Computed values

Formula  Case  Theory  Remark  Segregation energy from the same sort of site in bulk Al3Sc (negative if bound) (most stable site) [eV]
W substituting for Sc at the Σ3 (112)[1-10] symmetric tilt grain boundary in L12 Al3Sc  0.61 solute atoms per nm²  RPBE  not checked against measurements  -1.13